Calculated properties

* sulfur dioxide (SO2) (space group #41), pressure: 1 GPa: rev-vdW-DF2 direction-averaged hole mass m_h (harmonic mean) 1.768 m_0
* SnVMoS6 (space group P3m1), at 1 GPa: rev-vdW-DF2 calculated E_g 0.00 eV
* MgPbSSe (space group #187), (0001) biaxial strain, ε = +0.8%: PBEsol softest optical mode frequency at q = 0 (negative if unstable) 36.44 cm⁻¹
* VNb5Sn2 (space group #115): TM N(E) within ~0.2 eV of E_F 1.492 states/eV per atom
* EuHCl (space group P4/nmm), +1% uniaxial strain along [110]: PBEsol net spin moment 2.33 μ_B/atom
* Fe3CoNi12 (space group #123): SevenNet-0 (machine-learned potential) elastic constant C44 82.85 GPa, ν_VRH 0.353, longitudinal sound velocity v_l (polycrystalline) 5.397 km/s, transverse sound velocity v_t of the polycrystalline aggregate 2.570 km/s, Debye characteristic temperature from elastic data 387.0 K
* Mg2ZnCdO4 (space group #2): SevenNet-0 (machine-learned potential) bulk modulus K 147 GPa
* RuWO5 (space group #38), (100) biaxial strain, ε = +1.5%: PBEsol+DMFT largest long-lived d-shell local moment in the paramagnetic state 0.184 μB, maximum equal-time d-shell moment 1.547 μB, quasiparticle mass renormalisation 1.188